DFT results

orthorhombic Mg3MoN4 in Pmn2_1, No. 31 / r2SCAN+rVV10 / ρ_calc: 3.68 g/cc / formation energy ΔE_cp relative to the most competing phases: -62 meV/atom / cohesive energy of the solid: 4.86 eV per atom
rhombohedral La3Pt4 in R-3, No. 148 / r2SCAN+D4 / ρ_calc: 12.30 g/cc / formation energy ΔE_cp relative to the most competing phases: -4 meV/atom / electronic density of states at the Fermi level N(E_F): 0.46 per eV per atom
trigonal TaFe4Ir in P3m1, No. 156 / r²SCAN / ρ_calc: 12.39 g/cc / formation energy ΔE_cp relative to the most competing phases: 53 meV/atom / cohesive energy of the solid: 5.79 eV per atom / electronic density of states at the Fermi level N(E_F): 0.49 per eV per atom
orthorhombic BaZnSb2 in Pnma, No. 62 / r²SCAN / ρ_calc: 6.03 g/cc / formation energy ΔE_cp relative to the most competing phases: 1 meV/atom / cohesive energy of the solid: 2.90 eV per atom / electronic density of states at the Fermi level N(E_F): 0.076 per eV per atom; vs observed: BaZnSb2 (SrZnBi2 type, I4/mmm): density = 6.12 g/cm³ (single crystal, X-ray density, X-ray diffraction)
orthorhombic Ac3InS6 in Cmc2_1, No. 36 / r2SCAN+rVV10 / ρ_calc: 5.63 g/cc / formation energy ΔE_cp relative to the most competing phases: 17 meV/atom / cohesive energy of the solid: 5.38 eV per atom
tetragonal BaMgBi2 in I4/mmm, No. 139 / r2SCAN+rVV10 / ρ_calc: 7.09 g/cc / formation energy ΔE_cp relative to the most competing phases: -15 meV/atom / cohesive energy of the solid: 3.10 eV per atom / electronic density of states at the Fermi level N(E_F): 0.18 per eV per atom
Hf2Pd in I4/mmm / r²SCAN / ρ_calc: 13.37 g/cc / formation energy ΔE_cp relative to the most competing phases: -47 meV/atom / cohesive energy of the solid: 6.18 eV per atom / electronic density of states at the Fermi level N(E_F): 0.57 per eV per atom
orthorhombic Au3Al in Pmmn, No. 59 / r²SCAN / ρ_calc: 15.29 g/cc / formation energy ΔE_cp relative to the most competing phases: 42 meV/atom / cohesive energy of the solid: 3.68 eV per atom / electronic density of states at the Fermi level N(E_F): 0.28 per eV per atom